Task: estimate the transition-state theory on rev-vdW-DF2//r2SCAN+rVV10 (no better than guessing on published processes) result for the initial uptake of tricarbonyl(trimethylenemethane)ruthenium after the inhibitor acetic acid (100 Pa; a layer with a one-molecule gap in each cell wherever it stays) on clean (0001) surface of ruthenium in comparison with amorphous TiO2 bearing 4.1 OH per square nanometer (under 10 Pa of precursor) (remark: this method missed its lab check on sticking probabilities; first steps on ideal surfaces, not a film's selectivity; one patch of a glass that a learned potential made; this approach missed its lab check on selectivity; uptake on Ru(0001) is rough).
Answer: log10 of the ratio of the uptake rate on Ru(0001) to that on TiO2 at 150 °C -16.4